Crystal	System	Method	Remark	Core-level Ru 3d5/2 binding-energy shift (relative to Ru bonded to 10 C in gaseous Ru(EtCp)(dmpd)) [eV]
OH-terminated amorphous SiO2 (4.1 OH nm⁻²)	Ru atom (bonded to 3 O of the surface) of the adsorbed product of the step O-H* + O-Ru(EtCp)* → (O)2Ru* + EtCpH (earlier: Ru(EtCp)(dmpd) binds at O-H and loses dmpd as Hdmpd; dmpd = 2,4-dimethylpentadienyl), surface coverage 0.69 nm⁻²	PBEsol ΔSCF on r2SCAN+rVV10 geometries	not checked against measurements; one small patch, and a learned potential made the glass; the surface is metastable, as it has a lower form; the product may have lower forms; less sure, as electrons probably drifted into a level that the hole pulls down; about the mean of a spin-split line; functionals disagree widely; less sure for a transition metal in a compound	2.61